formula	symmetry	functional	remark	heat of formation [eV atom⁻¹]
Ru2RhCo3	P3m1	DFT-PBEsol	-	0.1
Zr2NbPd	P4/mmm	optB88-vdW	doubtful: it includes the strain energy of another functional's geometry	-0.4
TmCo₂B₂C	I4/mmm, #139	DFT-r2SCAN	doubtful	-0.4
NbRhCuIn	F-43m, #216	DFT-HSE06	doubtful: it includes the strain energy of another functional's geometry	-0.4
ZnW₂Cu₁₂	C2/m, #12	DFT-PBEsol	-	0.1
BaScAuTe₃	Cmcm, #63	BEEF-vdW	doubtful: it includes the strain energy of another functional's geometry	-1.1
Sr₂TeSeV₄O₁₆	C2/m, #12	r2SCAN+rVV10	-	-2.3
BeHg4Se5	I-4	rMS-RPBEl	-	-0.3
SnGe₂SiSe₇S	P1, #1	DFT-r2SCAN	-	-0.4
Ru2Co2NiSi10	C2/m	DFT-PBEsol	-	-0.5
Ba₄Pd₂TeS	Imma, #74	DFT-PBEsol	-	-1.1
MnPt₇Si₂	I4/mmm, #139	DFT-PBEsol	not the ground state	-0.6
Na₂PtS₂	Immm, #71	r2SCAN+D3(BJ)-ATM	-	-1.1
Sc₁₂Ir₂Te₃Se	P-6, #174	DFT-r2SCAN	-	-1.0
Zr₃Al₂O	P4₁32, #213	SevenNet-0 (machine-learned potential)	-	-1.2
Rb2LiIrH6	P-3m1	WC	doubtful: it includes the strain energy of another functional's geometry	-0.5
YScSe₂O₆F₂	Pm, #6	DFT-PBEsol	-	-2.4
Sr₂SbAsO₆	C2/m, #12	SevenNet-l3i5 (machine-learned potential)	-	-2.0
PbCl3	Fm-3m	DFT-HSE06	-	-0.8
Cd₃Hg₂Se₂Te₃	Cm, #8	DFT-PBEsol	-	-0.3
Y₆NiSi₂	P-62m, #189	LAK	doubtful: it includes the strain energy of another functional's geometry	-0.4
Au₂Ag₈Zn	C2/m, #12	PET-MAD-S 1.6 (machine-learned potential)	-	0.0
Ca₃RhCu	Pmmn, #59	DFT-PBEsol	-	-0.2
Hg5SeTe4	I-4	r2SCAN+D3(BJ)	-	-0.2